r2SCAN+rVV10 predicts that a-Al₂O₃–P₂O₅–SiO₂ (53.5 mol% Al₂O₃, 21.9 mol% P₂O₅, 24.6 mol% SiO₂) (remark: a learned potential made the glass) has a ρ of 2.725 g cm⁻³, an elastic modulus (E) of 96.230 GPa, an average cation coordination number of 4.248, a bond length averaged over all bonds of 1.705 angstrom and an E_form of -2.950 eV per atom.

r2SCAN+rVV10 predicts that a-Si₁₃Sb₂₀Te₃₅Se₃₂ (at.%) (remark: a learned potential made the glass) has a ρ of 4.88 g cm⁻³.